{"compound": "Pd5NiSi3", "space_group": "Amm2", "method": "DFT (LDA)", "remark": "doubtful: it includes the strain energy of another functional's geometry", "formation energy per atom [eV atom⁻¹]": -0.68}
{"compound": "SbTe", "space_group": "P-3m1", "method": "DFT (r2SCAN)", "remark": "doubtful: it includes the strain energy of another functional's geometry", "formation energy per atom [eV atom⁻¹]": -0.09}
{"compound": "PbPdO2", "space_group": "Imma", "method": "DFT-PBE", "formation energy per atom [eV atom⁻¹]": -0.78}
{"compound": "SbVC2", "space_group": "P6_3mc", "method": "DFT (r2SCAN)", "formation energy per atom [eV atom⁻¹]": 0.73}
{"compound": "SnSi2Ge3", "space_group": "Imm2", "method": "DFT (r2SCAN)", "remark": "doubtful: it includes the strain energy of another functional's geometry", "formation energy per atom [eV atom⁻¹]": 0.06}
{"compound": "CdGeNP", "space_group": "P3m1", "method": "PET-OMat-S (machine-learned potential)", "formation energy per atom [eV atom⁻¹]": 0.09}
{"compound": "ZrSn3S7Se", "space_group": "P3m1", "method": "DFT (LDA)", "remark": "doubtful: it includes the strain energy of another functional's geometry", "formation energy per atom [eV atom⁻¹]": -0.77}
{"compound": "TiCr3Se6", "space_group": "R3", "method": "DFT (LDA)", "remark": "doubtful: it includes the strain energy of another functional's geometry", "formation energy per atom [eV atom⁻¹]": -0.63}
{"compound": "Al2AsSb", "space_group": "R3m", "method": "WC", "formation energy per atom [eV atom⁻¹]": -0.28}
{"compound": "Ta2Co12P7", "space_group": "P-6", "method": "SevenNet-0 (machine-learned potential)", "formation energy per atom [eV atom⁻¹]": -0.67}
{"compound": "TiO", "space_group": "P-6m2", "measured": "TiO (phase not stated): formation enthalpy = -519.7 kJ/mol (298 K)", "method": "DFT-PBEsol", "formation energy per atom [eV atom⁻¹]": -2.65}
{"compound": "In2AuSb3", "space_group": "Cc", "method": "RPBE", "remark": "doubtful: it includes the strain energy of another functional's geometry", "formation energy per atom [eV atom⁻¹]": 0.08}
{"compound": "TlAlPAs", "space_group": "Pmm2", "method": "DFT (LDA)", "formation energy per atom [eV atom⁻¹]": -0.16}
{"compound": "SrIn4", "space_group": "I4/mmm", "method": "PBE+D3(BJ)", "remark": "doubtful: it includes the strain energy of another functional's geometry", "formation energy per atom [eV atom⁻¹]": -0.27}
{"compound": "MgIn3", "space_group": "Pm-3m", "method": "DFT-PBEsol", "formation energy per atom [eV atom⁻¹]": -0.06}
{"compound": "SnZnTe2", "space_group": "P-6m2", "method": "rev-vdW-DF2", "formation energy per atom [eV atom⁻¹]": -0.14}
{"compound": "Pd2NiSi6", "space_group": "P-3m1", "method": "DFT (LDA)", "formation energy per atom [eV atom⁻¹]": -0.33}
{"compound": "ordered In0.5Ga0.5P0.5Sb0.5", "space_group": "P3m1", "method": "DFT-PBEsol", "formation energy per atom [eV atom⁻¹]": -0.16}
{"compound": "ordered Hf0.2Zr0.8O2", "space_group": "R-3m", "method": "DFT (r2SCAN)", "formation energy per atom [eV atom⁻¹]": -3.70}
{"compound": "HgPSe2", "space_group": "R-3m", "method": "PET-OMat-S (machine-learned potential)", "formation energy per atom [eV atom⁻¹]": 0.08}
{"compound": "SbB5P6", "space_group": "Cm", "method": "DFT (r2SCAN)", "remark": "doubtful: it includes the strain energy of another functional's geometry", "formation energy per atom [eV atom⁻¹]": -0.14}
{"compound": "TaO2Br", "space_group": "P4/mmm", "method": "DFT-PBEsol", "remark": "doubtful: it includes the strain energy of another functional's geometry", "formation energy per atom [eV atom⁻¹]": -2.17}
{"compound": "GaB3N3P", "space_group": "Cm", "method": "MACE-MPA-0+D3(BJ) (machine-learned potential)", "formation energy per atom [eV atom⁻¹]": -0.41}
{"compound": "YSc5GaN7", "space_group": "Cm", "method": "PET-OMAD-S+D3(BJ) (machine-learned potential)", "formation energy per atom [eV atom⁻¹]": -1.87}